{"compound": "BiAu2Pd", "space_group": "#156", "system": "P = 8 GPa", "method": "r2SCAN meta-GGA", "remark": "doubtful", "cell parameter along the c axis [angstrom]": 8.668, "mean nearest-neighbour (NN) spacing [angstrom]": 2.766}